Relaxed structures from a DFT study of interstitial B at the coincidence interface of tetragonal MoSi2(110) with TiN(001)

They can include metastable forms and reference structures, such as a clean host or a free molecule. Learned potentials proposed many of the starting structures, and made any amorphous part.

A periodic cell (BMo36N48Si72Ti48), relaxed in r2SCAN with the first 42 atoms held:
205
Lattice="9.0347 0 0 -2.2909 11.755 0 0 0 22.8702" pbc="T T T"
N 0.234 2.967 19.016
N 0.354 5.9 19.038
N 3.402 5.889 19.049
N 6.381 5.885 19.012
N 0.542 8.801 19.038
N 3.549 8.817 19.012
N 6.528 8.812 19.049
N 0.661 11.735 19.016
Ti 1.741 4.432 19.087
Ti 7.868 4.49 19.138
Ti 1.939 7.335 19.089
Ti -1.043 7.367 19.089
Ti 2.062 10.212 19.138
Ti -0.845 10.27 19.087
N 3.169 2.986 19.243
N 6.285 2.974 19.232
Ti 4.832 4.366 19.161
Ti 5.098 10.336 19.161
N -2.274 11.716 19.243
N 3.646 11.728 19.232
Ti 4.453 1.367 19.298
Ti 7.768 1.58 19.298
Ti 4.965 7.351 19.362
Ti 1.593 1.473 19.489
Mo 2.753 3.388 21.63
Mo -1.858 11.313 21.63
Si 2.808 0.728 21.701
Si 0.378 2.219 21.701
Mo 7.155 3.436 21.716
Si 0.463 4.779 21.66
Si 2.681 6.054 21.713
Si 7.207 6.079 21.724
Si 2.723 8.623 21.724
Si 7.25 8.648 21.713
Si 0.433 9.923 21.66
Mo 2.775 11.266 21.716
Si 7.232 0.849 21.844
Si 4.989 2.098 21.844
Si 4.942 4.861 21.774
Si 4.988 9.841 21.774
Mo 0.448 7.351 21.876
Mo 4.965 7.351 21.97
Si 1.603 0.126 1.061
Si 6.128 0.107 1.118
Mo 3.862 1.42 1.09
Mo 8.405 1.449 1.091
Si 1.626 2.746 1.059
Si 6.138 2.765 1.119
Si 3.836 4.035 1.068
Si -0.67 4.059 1.071
Mo 1.598 5.323 1.119
Mo 6.122 5.325 1.15
Si -0.654 6.661 1.114
Si 1.593 7.965 1.115
Mo -0.66 9.303 1.123
Si 1.609 10.569 1.071
Si 6.136 10.592 1.07
Si 3.84 6.661 1.16
Si 6.134 7.963 1.16
Mo 3.85 9.303 1.154
Si 2.773 0.751 3.366
Si 7.298 0.76 3.369
Si 5.005 2.044 3.368
Si 0.496 2.054 3.366
Mo 2.757 3.349 3.355
Mo 7.28 3.351 3.365
Si 0.504 4.669 3.362
Si 5.015 4.672 3.363
Si 2.731 5.96 3.376
Si 7.255 5.968 3.374
Mo 0.488 7.279 3.376
Mo 5.005 7.278 3.389
Si 2.757 8.592 3.376
Si 7.281 8.598 3.375
Si 0.475 9.891 3.359
Si 4.995 9.889 3.364
Mo -1.779 11.211 3.361
Mo 2.732 11.213 3.368
Si 1.653 0.062 5.624
Si 6.166 0.056 5.625
Mo 3.905 1.375 5.631
Mo 8.433 1.368 5.627
Si 1.658 2.676 5.62
Si 6.174 2.682 5.614
Si -0.623 3.977 5.617
Si 3.885 3.968 5.617
Mo 1.645 5.271 5.63
Mo 6.158 5.279 5.617
Si -0.607 6.597 5.629
Si 3.902 6.596 5.635
Si 1.624 7.89 5.622
Si 6.141 7.894 5.629
Mo -0.622 9.213 5.626
Mo 3.89 9.213 5.618
Si 1.643 10.521 5.618
Si 6.166 10.524 5.621
Si 5.043 4.62 7.85
Si 2.827 0.681 7.931
Si 7.345 0.695 7.897
Si 0.521 1.994 7.911
Si 5.032 1.97 7.885
Mo 2.778 3.279 7.911
Mo 7.318 3.281 7.858
Si 0.55 4.607 7.904
Si 2.764 5.894 7.944
Si 7.302 5.905 7.882
Mo 0.535 7.185 7.863
Mo 5.04 7.211 7.86
Si 2.771 8.516 7.853
Si 7.324 8.518 7.888
Si 0.528 9.824 7.881
Si 5.05 9.816 7.863
Mo -1.73 11.166 7.89
Mo 2.781 11.154 7.875
Si 6.177 2.692 10.021
Mo 6.171 5.219 9.987
Mo -0.529 9.144 10.014
Mo 3.962 9.124 9.982
Mo 8.397 1.361 10.149
Si 3.942 3.937 10.072
Si -0.661 3.983 10.074
Si 6.25 7.726 10.128
Si 1.7 10.369 10.146
Si 6.313 10.416 10.088
Si 3.908 11.749 10.098
Si 1.666 0.026 10.198
Mo 4 1.321 10.247
Si 1.699 2.543 10.159
Mo 1.67 5.153 10.247
Si -0.556 6.562 10.171
Si 3.927 6.574 10.155
Si 1.672 7.826 10.191
B 4.776 10.408 11.503
Ti 0.259 3.041 12.401
Ti 6.52 8.92 12.383
Ti 3.082 2.961 12.541
N 4.491 1.514 12.613
N 1.755 4.557 12.646
Ti 0.629 11.73 12.558
N 7.638 1.552 12.662
Ti 6.328 3.143 12.69
Ti 6.391 6.06 12.724
Ti 0.081 0.122 12.766
Ti 5.849 0.147 12.788
N 4.766 4.448 12.801
N 7.83 4.494 12.806
Ti 3.368 5.88 12.754
Ti 0.319 5.959 12.821
N -1.129 7.433 12.832
N 1.938 7.428 12.811
Ti 3.436 8.778 12.765
Ti 0.442 8.861 12.79
N 2.082 10.342 12.835
N 1.573 1.529 12.85
N 4.942 7.418 12.87
N -0.956 10.317 12.885
N 5.085 10.394 12.896
N 0.178 2.99 14.85
N 3.17 2.988 14.83
N 0.339 5.926 14.848
N 3.355 5.91 14.84
N 6.364 5.92 14.845
N 2.978 0.055 14.853
N 5.99 0.072 14.888
N 9.01 0.069 14.877
Ti 1.585 1.521 14.855
Ti 4.573 1.542 14.877
Ti 7.613 1.55 14.858
N 6.191 2.983 14.851
Ti 1.763 4.425 14.889
Ti 4.792 4.442 14.863
Ti 7.775 4.437 14.858
Ti -1.111 7.411 14.912
Ti 1.938 7.396 14.9
Ti 4.947 7.411 14.86
N 0.503 8.862 14.858
N 3.519 8.872 14.864
N 6.522 8.883 14.887
Ti -0.93 10.323 14.907
Ti 2.1 10.343 14.885
Ti 5.11 10.349 14.921
Ti -0.007 0.051 17.017
Ti 3.007 0.066 17.021
Ti 5.993 0.05 17.036
N 1.589 1.5 17.029
Ti 0.167 2.931 17.019
Ti 3.175 2.942 17.025
Ti 6.209 2.958 17.02
N 1.776 4.43 16.996
N 4.78 4.414 17.044
N 7.799 4.427 17.024
Ti 0.348 5.891 16.952
Ti 3.406 5.912 17
Ti 6.355 5.917 17.004
N -1.076 7.377 17.019
N 1.944 7.361 17.013
N 4.957 7.372 17.024
Ti 0.518 8.848 16.971
Ti 3.551 8.833 16.998
Ti 6.498 8.819 17.04
N -0.906 10.315 17.035
N 2.114 10.321 17.037
N 4.592 1.506 17.063
N 7.611 1.494 17.073
N 5.125 10.329 17.058

A slab (BMo36N48Si72Ti48), relaxed in r2SCAN with the first 42 atoms held:
205
Lattice="9.0347 0 0 -2.2909 11.755 0 0 0 33.37" pbc="T T F"
N 0.235 2.967 12.846
N 6.382 5.885 12.843
N 3.549 8.816 12.843
N 0.661 11.734 12.846
Ti 1.741 4.432 12.917
N 0.354 5.9 12.868
N 3.402 5.889 12.88
Ti 1.939 7.334 12.92
Ti -1.043 7.367 12.92
N 0.542 8.801 12.868
N 6.528 8.812 12.88
Ti -0.845 10.269 12.917
Ti 4.832 4.366 12.992
Ti 7.868 4.489 12.969
Ti 2.062 10.212 12.969
Ti 5.098 10.335 12.992
Ti 4.453 1.366 13.128
Ti 7.769 1.58 13.128
N 3.169 2.985 13.073
N 6.285 2.974 13.062
N -2.274 11.716 13.073
N 3.646 11.727 13.062
Ti 4.965 7.35 13.192
Ti 1.593 1.473 13.319
Si 2.808 0.728 15.532
Si 0.379 2.218 15.532
Mo 2.753 3.388 15.46
Mo 7.155 3.435 15.546
Si 0.463 4.778 15.491
Si 2.681 6.053 15.543
Si 7.25 8.648 15.543
Si 0.433 9.923 15.491
Mo -1.858 11.313 15.46
Mo 2.775 11.266 15.546
Si 4.943 4.86 15.604
Si 7.207 6.079 15.554
Si 2.724 8.622 15.554
Si 4.988 9.841 15.604
Si 7.232 0.849 15.675
Si 4.99 2.097 15.675
Mo 0.448 7.35 15.706
Mo 4.965 7.35 15.801
N 1.594 1.473 6.526
N 1.776 4.408 6.538
N 4.787 4.405 6.546
N 7.796 4.406 6.53
N -1.058 7.349 6.526
N 1.954 7.352 6.526
N 4.965 7.351 6.494
N -0.88 10.293 6.538
N 2.135 10.295 6.53
N 5.144 10.296 6.546
N 4.609 1.474 6.563
N 7.612 1.472 6.563
Ti 3.01 0.012 6.715
Ti 6.024 0.009 6.737
Ti 9.03 0.006 6.732
Ti 0.177 2.934 6.715
Ti 3.192 2.939 6.732
Ti 6.198 2.937 6.737
Ti 0.357 5.872 6.689
Ti 3.375 5.879 6.695
Ti 6.377 5.875 6.691
Ti 0.539 8.828 6.689
Ti 3.553 8.826 6.691
Ti 6.555 8.822 6.695
N -0.002 0.009 8.731
N 3.007 0.005 8.704
N 6.019 0.007 8.74
Ti 1.593 1.473 8.709
N 0.179 2.941 8.704
N 3.188 2.937 8.731
N 6.203 2.939 8.74
Ti 1.784 4.413 8.734
Ti 4.787 4.408 8.745
Ti 7.793 4.406 8.714
N 0.358 5.878 8.665
N 3.376 5.88 8.685
N 6.379 5.879 8.68
Ti 1.952 7.344 8.713
Ti -1.057 7.357 8.713
Ti 4.965 7.351 8.668
N 0.538 8.823 8.665
N 3.551 8.822 8.68
N 6.554 8.822 8.685
Ti -0.888 10.288 8.734
Ti 2.138 10.296 8.713
Ti 5.143 10.293 8.745
Ti 4.612 1.475 8.763
Ti 7.61 1.471 8.762
Ti 0.01 0.03 10.844
Ti 3.003 0.033 10.815
Ti 0.184 2.913 10.815
Ti 3.177 2.916 10.844
Ti 0.354 5.874 10.782
Ti 3.424 5.909 10.82
Ti 6.372 5.891 10.813
N 1.954 7.344 10.835
N -1.058 7.357 10.835
N 4.965 7.351 10.835
Ti 0.542 8.827 10.782
Ti 3.558 8.81 10.813
Ti 6.507 8.792 10.821
Ti 5.998 0.01 10.877
N 1.593 1.473 10.878
N 4.605 1.479 10.937
N 7.617 1.467 10.937
Ti 6.223 2.936 10.877
N 1.788 4.415 10.852
N 4.79 4.394 10.889
N 7.801 4.41 10.863
N -0.892 10.287 10.852
N 2.129 10.292 10.863
N 5.141 10.307 10.889
Si 6.105 0.143 17.827
Si 1.582 0.162 17.77
Mo 3.84 1.459 17.799
Mo 8.381 1.487 17.798
Si 1.607 2.783 17.768
Si 6.114 2.801 17.828
Si -0.693 4.095 17.777
Si 3.817 4.073 17.777
Mo 1.577 5.361 17.829
Si -0.676 6.7 17.824
Si 1.571 8.003 17.823
Mo -0.681 9.339 17.832
Si 1.588 10.604 17.779
Si 6.115 10.627 17.778
Mo 6.101 5.362 17.863
Si 3.82 6.701 17.869
Si 6.112 8.001 17.871
Mo 3.83 9.338 17.863
Si 2.735 0.821 20.083
Si 7.253 0.826 20.071
Si 0.459 2.123 20.077
Si 4.969 2.117 20.09
Mo 2.719 3.424 20.072
Mo 7.238 3.419 20.081
Si 0.461 4.74 20.071
Si 4.975 4.74 20.088
Si 2.696 6.035 20.081
Si 7.214 6.039 20.094
Mo 0.449 7.35 20.093
Mo 4.966 7.35 20.106
Si 2.714 8.662 20.097
Si 7.239 8.669 20.098
Si 0.436 9.961 20.082
Si 4.955 9.958 20.086
Mo -1.82 11.28 20.075
Mo 2.693 11.278 20.084
Si 1.603 0.15 22.339
Si 6.11 0.161 22.347
Mo 3.857 1.471 22.346
Mo 8.378 1.472 22.334
Si 1.613 2.785 22.323
Si -0.695 4.076 22.326
Mo 1.576 5.388 22.337
Mo 6.095 5.389 22.35
Si -0.683 6.713 22.346
Mo 3.833 9.312 22.35
Si 6.122 2.783 22.369
Si 3.829 4.077 22.37
Si 3.844 6.701 22.356
Si 1.569 8.005 22.357
Si 6.081 8 22.365
Mo -0.683 9.311 22.351
Si 1.585 10.62 22.358
Si 6.098 10.616 22.35
Si 0.49 1.978 24.493
Si 0.431 4.884 24.497
Si 7.257 0.828 24.632
Si 4.963 2.127 24.633
Mo 2.7 3.418 24.601
Mo 7.254 3.443 24.601
Si 4.992 4.734 24.634
Si 2.698 6.033 24.635
Mo 0.444 7.363 24.596
Mo 4.95 7.352 24.599
Si 7.234 8.657 24.648
Si 0.433 9.962 24.648
Mo -1.812 11.254 24.593
Mo 2.715 11.265 24.597
Si 2.767 0.82 24.656
Si 7.189 6.041 24.657
Si 2.719 8.669 24.651
Si 4.948 9.949 24.65
B 0.461 3.429 25.899
Mo 3.897 1.444 26.79
Mo 8.421 1.566 26.752
Mo 1.535 5.294 26.755
Mo 6.059 5.417 26.791
Mo -0.684 9.309 26.786
Mo 3.833 9.309 26.793
Si 1.578 0.148 26.897
Si 6.124 0.162 26.885
Si 6.116 2.785 26.886
Si 3.84 4.075 26.887
Si -0.657 6.714 26.899
Si 3.833 6.7 26.887
Si 1.526 7.951 26.898
Si 6.051 7.989 26.892
Si 1.616 10.628 26.892
Si 6.14 10.666 26.897
Si 1.804 2.749 27.355
Si 8.154 4.112 27.354

A slab (BMo36N48Si72Ti48), relaxed in r2SCAN with the first 42 atoms held:
205
Lattice="9.0347 0 0 -2.2909 11.755 0 0 0 33.37" pbc="T T F"
N 0.235 2.967 12.846
N 6.382 5.885 12.843
N 3.549 8.816 12.843
N 0.661 11.734 12.846
Ti 1.741 4.432 12.917
N 0.354 5.9 12.868
N 3.402 5.889 12.88
Ti 1.939 7.334 12.92
Ti -1.043 7.367 12.92
N 0.542 8.801 12.868
N 6.528 8.812 12.88
Ti -0.845 10.269 12.917
Ti 4.832 4.366 12.992
Ti 7.868 4.489 12.969
Ti 2.062 10.212 12.969
Ti 5.098 10.335 12.992
Ti 4.453 1.366 13.128
Ti 7.769 1.58 13.128
N 3.169 2.985 13.073
N 6.285 2.974 13.062
N -2.274 11.716 13.073
N 3.646 11.727 13.062
Ti 4.965 7.35 13.192
Ti 1.593 1.473 13.319
Si 2.808 0.728 15.532
Si 0.379 2.218 15.532
Mo 2.753 3.388 15.46
Mo 7.155 3.435 15.546
Si 0.463 4.778 15.491
Si 2.681 6.053 15.543
Si 7.25 8.648 15.543
Si 0.433 9.923 15.491
Mo -1.858 11.313 15.46
Mo 2.775 11.266 15.546
Si 4.943 4.86 15.604
Si 7.207 6.079 15.554
Si 2.724 8.622 15.554
Si 4.988 9.841 15.604
Si 7.232 0.849 15.675
Si 4.99 2.097 15.675
Mo 0.448 7.35 15.706
Mo 4.965 7.35 15.801
N 1.594 1.473 6.526
N 1.776 4.408 6.538
N 4.787 4.405 6.546
N 7.796 4.406 6.53
N -1.058 7.35 6.527
N 1.954 7.352 6.527
N 4.965 7.35 6.494
N -0.88 10.293 6.538
N 2.135 10.295 6.53
N 5.144 10.296 6.546
N 4.61 1.474 6.563
N 7.612 1.472 6.563
Ti 3.01 0.012 6.715
Ti 6.024 0.009 6.737
Ti 9.031 0.007 6.733
Ti 0.177 2.934 6.715
Ti 3.191 2.939 6.733
Ti 6.198 2.937 6.737
Ti 0.357 5.873 6.689
Ti 3.376 5.879 6.695
Ti 6.378 5.875 6.691
Ti 0.539 8.828 6.689
Ti 3.553 8.826 6.691
Ti 6.555 8.822 6.695
N -0.001 0.009 8.731
N 3.007 0.005 8.704
N 6.019 0.007 8.74
Ti 1.594 1.473 8.709
N 0.179 2.941 8.704
N 3.189 2.937 8.731
N 6.203 2.939 8.74
Ti 1.784 4.413 8.734
Ti 4.787 4.408 8.745
Ti 7.793 4.406 8.713
N 0.358 5.878 8.665
N 3.377 5.88 8.685
N 6.379 5.879 8.68
Ti 1.953 7.344 8.714
Ti -1.056 7.357 8.714
Ti 4.966 7.351 8.668
N 0.539 8.823 8.665
N 3.552 8.822 8.68
N 6.554 8.822 8.685
Ti -0.888 10.288 8.734
Ti 2.138 10.296 8.713
Ti 5.143 10.293 8.745
Ti 4.612 1.475 8.763
Ti 7.61 1.471 8.763
Ti 0.01 0.03 10.844
Ti 3.003 0.033 10.815
Ti 0.184 2.913 10.815
Ti 3.177 2.916 10.844
Ti 0.354 5.874 10.782
Ti 3.424 5.909 10.821
Ti 6.372 5.891 10.813
N 1.954 7.344 10.836
N -1.058 7.357 10.836
N 4.965 7.351 10.835
Ti 0.542 8.827 10.782
Ti 3.559 8.81 10.813
Ti 6.507 8.792 10.821
Ti 5.998 0.01 10.877
N 1.593 1.473 10.878
N 4.605 1.479 10.937
N 7.617 1.467 10.937
Ti 6.224 2.936 10.877
N 1.788 4.415 10.852
N 4.79 4.394 10.89
N 7.802 4.409 10.863
N -0.892 10.287 10.852
N 2.129 10.292 10.863
N 5.141 10.307 10.89
Si 6.107 0.145 17.83
Si 1.582 0.164 17.771
Mo 3.84 1.459 17.796
Mo 8.382 1.487 17.797
Si 1.605 2.782 17.772
Si 6.115 2.801 17.83
Si -0.692 4.096 17.781
Si 3.816 4.073 17.78
Mo 1.576 5.361 17.828
Si -0.676 6.698 17.825
Si 1.571 8.002 17.825
Mo -0.682 9.34 17.826
Si 1.587 10.605 17.78
Si 6.114 10.628 17.78
Mo 6.101 5.362 17.858
Si 3.817 6.699 17.871
Si 6.112 8.001 17.871
Mo 3.828 9.338 17.858
Si 2.73 0.821 20.085
Si 7.257 0.831 20.088
Si 0.457 2.126 20.089
Si 4.968 2.117 20.084
Mo 2.716 3.42 20.07
Mo 7.239 3.423 20.078
Si 0.46 4.738 20.083
Si 4.973 4.74 20.083
Si 2.688 6.03 20.098
Si 7.216 6.038 20.095
Mo 0.445 7.35 20.088
Mo 4.963 7.349 20.1
Si 2.712 8.66 20.094
Si 7.238 8.667 20.093
Si 0.434 9.962 20.077
Si 4.955 9.96 20.083
Mo -1.82 11.279 20.069
Mo 2.693 11.279 20.077
Si 1.589 0.164 22.348
Si 6.116 0.164 22.346
Mo 3.854 1.47 22.337
Mo 8.378 1.476 22.344
Si 6.119 2.787 22.349
Si 3.828 4.074 22.349
Mo 1.571 5.384 22.346
Mo 6.093 5.391 22.341
Si 6.082 8.003 22.349
Mo -0.685 9.312 22.336
Mo 3.831 9.312 22.335
Si 1.58 10.617 22.342
Si 6.098 10.624 22.348
Si 1.597 2.782 22.356
Si -0.683 4.08 22.358
Si -0.673 6.699 22.355
Si 3.834 6.698 22.355
Si 1.564 7.997 22.354
Si 2.759 0.811 24.616
Si 7.277 0.841 24.637
Si 4.987 2.114 24.608
Mo 2.726 3.42 24.595
Mo 7.222 3.442 24.595
Si 4.962 4.748 24.609
Si 2.672 6.021 24.64
Si 7.19 6.051 24.618
Mo 0.436 7.354 24.597
Mo 4.944 7.364 24.571
Si 2.712 8.663 24.63
Si 7.223 8.673 24.62
Si 0.437 9.946 24.62
Si 4.949 9.957 24.63
Mo -1.811 11.265 24.594
Mo 2.716 11.254 24.569
Si 0.461 2.127 24.669
Si 0.453 4.735 24.671
Mo 3.955 1.41 26.749
Si 6.191 0.138 26.829
Mo 8.458 1.535 26.839
Mo 1.491 5.327 26.841
Mo 5.994 5.451 26.75
Si 3.758 6.726 26.831
Si 6.048 8.013 26.841
Mo -0.688 9.309 26.762
Mo 3.83 9.31 26.78
Si 1.611 10.605 26.84
Si 1.634 0.106 26.864
Si 6.087 2.823 26.877
Si 3.862 4.038 26.878
Si -0.719 6.756 26.866
Si 1.524 7.954 26.882
Si 6.135 10.664 26.881
Si 1.871 2.617 26.976
Si 8.079 4.244 26.975
B 0.457 3.431 27.896

A slab (BMo36N48Si72Ti48), relaxed in r2SCAN with the first 42 atoms held:
205
Lattice="9.0347 0 0 -2.2909 11.755 0 0 0 33.37" pbc="T T F"
N 0.235 2.967 12.846
N 6.382 5.885 12.843
N 3.549 8.816 12.843
N 0.661 11.734 12.846
Ti 1.741 4.432 12.917
N 0.354 5.9 12.868
N 3.402 5.889 12.88
Ti 1.939 7.334 12.92
Ti -1.043 7.367 12.92
N 0.542 8.801 12.868
N 6.528 8.812 12.88
Ti -0.845 10.269 12.917
Ti 4.832 4.366 12.992
Ti 7.868 4.489 12.969
Ti 2.062 10.212 12.969
Ti 5.098 10.335 12.992
Ti 4.453 1.366 13.128
Ti 7.769 1.58 13.128
N 3.169 2.985 13.073
N 6.285 2.974 13.062
N -2.274 11.716 13.073
N 3.646 11.727 13.062
Ti 4.965 7.35 13.192
Ti 1.593 1.473 13.319
Si 2.808 0.728 15.532
Si 0.379 2.218 15.532
Mo 2.753 3.388 15.46
Mo 7.155 3.435 15.546
Si 0.463 4.778 15.491
Si 2.681 6.053 15.543
Si 7.25 8.648 15.543
Si 0.433 9.923 15.491
Mo -1.858 11.313 15.46
Mo 2.775 11.266 15.546
Si 4.943 4.86 15.604
Si 7.207 6.079 15.554
Si 2.724 8.622 15.554
Si 4.988 9.841 15.604
Si 7.232 0.849 15.675
Si 4.99 2.097 15.675
Mo 0.448 7.35 15.706
Mo 4.965 7.35 15.801
N 1.593 1.473 6.526
N 1.776 4.408 6.538
N 4.787 4.405 6.546
N 7.796 4.406 6.53
N -1.058 7.349 6.527
N 1.954 7.352 6.527
N 4.965 7.351 6.494
N -0.88 10.293 6.538
N 2.135 10.295 6.53
N 5.144 10.296 6.546
N 4.609 1.474 6.563
N 7.612 1.472 6.563
Ti 3.01 0.012 6.715
Ti 6.024 0.009 6.737
Ti 9.03 0.007 6.733
Ti 0.177 2.934 6.715
Ti 3.191 2.939 6.733
Ti 6.198 2.937 6.737
Ti 0.357 5.873 6.689
Ti 3.376 5.879 6.695
Ti 6.377 5.875 6.691
Ti 0.539 8.828 6.689
Ti 3.553 8.826 6.691
Ti 6.555 8.822 6.695
N -0.002 0.009 8.731
N 3.007 0.005 8.704
N 6.019 0.007 8.74
Ti 1.594 1.473 8.709
N 0.179 2.941 8.704
N 3.189 2.937 8.731
N 6.203 2.939 8.74
Ti 1.784 4.413 8.734
Ti 4.787 4.408 8.745
Ti 7.793 4.406 8.713
N 0.357 5.878 8.665
N 3.376 5.879 8.685
N 6.379 5.879 8.68
Ti 1.952 7.344 8.713
Ti -1.057 7.357 8.714
Ti 4.965 7.351 8.668
N 0.538 8.823 8.665
N 3.552 8.822 8.68
N 6.554 8.822 8.685
Ti -0.888 10.287 8.734
Ti 2.138 10.296 8.713
Ti 5.143 10.293 8.745
Ti 4.612 1.475 8.763
Ti 7.61 1.471 8.763
Ti 0.01 0.03 10.844
Ti 3.003 0.033 10.815
Ti 0.184 2.913 10.815
Ti 3.177 2.916 10.844
Ti 0.354 5.874 10.782
Ti 3.424 5.909 10.82
Ti 6.372 5.891 10.813
N 1.954 7.344 10.835
N -1.058 7.357 10.836
N 4.965 7.35 10.835
Ti 0.542 8.827 10.782
Ti 3.558 8.81 10.813
Ti 6.507 8.792 10.821
Ti 5.998 0.01 10.877
N 1.593 1.473 10.878
N 4.605 1.479 10.937
N 7.617 1.467 10.937
Ti 6.224 2.936 10.877
N 1.788 4.415 10.852
N 4.79 4.394 10.89
N 7.801 4.409 10.863
N -0.892 10.287 10.852
N 2.129 10.291 10.863
N 5.141 10.307 10.889
Si 6.106 0.144 17.828
Si 1.581 0.163 17.769
Mo 3.84 1.459 17.796
Mo 8.381 1.487 17.796
Si 1.605 2.783 17.769
Si 6.115 2.802 17.828
Si -0.692 4.097 17.779
Si 3.816 4.075 17.78
Mo 1.577 5.362 17.829
Si -0.676 6.699 17.826
Si 1.572 8.002 17.826
Mo -0.682 9.339 17.828
Si 1.587 10.604 17.778
Si 6.114 10.626 17.78
Mo 6.101 5.364 17.861
Si 3.818 6.7 17.873
Si 6.112 8.001 17.873
Mo 3.829 9.337 17.86
Si 2.73 0.821 20.079
Si 7.255 0.829 20.081
Si 0.456 2.125 20.08
Si 4.966 2.118 20.081
Mo 2.716 3.424 20.068
Mo 7.237 3.424 20.076
Si 0.461 4.74 20.075
Si 4.976 4.743 20.088
Si 2.695 6.035 20.099
Si 7.215 6.04 20.1
Mo 0.448 7.351 20.093
Mo 4.965 7.351 20.108
Si 2.715 8.661 20.1
Si 7.235 8.666 20.099
Si 0.434 9.961 20.075
Si 4.954 9.958 20.088
Mo -1.821 11.277 20.068
Mo 2.693 11.277 20.076
Si 1.591 0.165 22.337
Si 6.112 0.163 22.34
Mo 3.85 1.475 22.328
Mo 8.37 1.472 22.328
Si 1.595 2.781 22.337
Si 6.109 2.783 22.34
Si -0.688 4.08 22.34
Si 3.836 4.079 22.348
Mo 1.579 5.39 22.34
Mo -0.684 9.311 22.34
Si 1.583 10.621 22.34
Si 6.093 10.622 22.349
Mo 6.094 5.391 22.351
Si -0.677 6.698 22.358
Si 3.854 6.707 22.381
Si 1.572 8.003 22.358
Si 6.076 7.994 22.381
Mo 3.836 9.31 22.351
Si 2.745 0.828 24.619
Si 7.255 0.826 24.618
Si 0.441 2.119 24.619
Si 4.966 2.121 24.618
Mo 2.709 3.422 24.576
Mo 7.227 3.422 24.566
Si 0.443 4.734 24.597
Si 2.675 6.02 24.611
Mo 0.447 7.351 24.583
Si 7.254 8.681 24.612
Si 0.452 9.968 24.597
Mo -1.815 11.28 24.576
Mo 2.703 11.28 24.566
Si 4.978 4.748 24.665
Si 7.203 6.038 24.671
Mo 4.965 7.351 24.654
Si 2.727 8.663 24.671
Si 4.952 9.953 24.665
Si 6.103 0.122 26.846
Si 1.582 0.179 26.849
Mo 3.868 1.46 26.768
Mo 8.353 1.487 26.768
Si 1.604 2.768 26.849
Si 6.118 2.824 26.846
Mo 1.503 5.33 26.752
Mo 6.069 5.418 26.837
Mo 3.86 9.283 26.837
Mo -0.608 9.372 26.752
Si 3.766 4.018 26.886
Si -0.78 4.075 26.853
Si 3.561 6.545 26.947
Si -0.622 6.724 26.896
Si 1.517 7.978 26.895
Si 6.369 8.156 26.948
Si 1.674 10.627 26.853
Si 6.164 10.683 26.887
B 4.965 7.351 27.855
